rearranged form of amorphous Si3N4 with NH2 and NH, recoil ejection of NH from the surface, kick along the outward normal to the group NH as a whole, which has 2 N-Si bonds to the surface and whose N lies 2.12 Å below the highest atom, 1.16 nm² cell at 0 K, one trajectory after a recoil of 10.53 eV | r²SCAN molecular dynamics (remark: a learned potential made the glass) | pull-back force on NH at 57.8 fs 0.40 eV/Å | pull-back force on NH at 72.8 fs 0.20 eV/Å | pull-back force on NH at 87.8 fs 0.14 eV/Å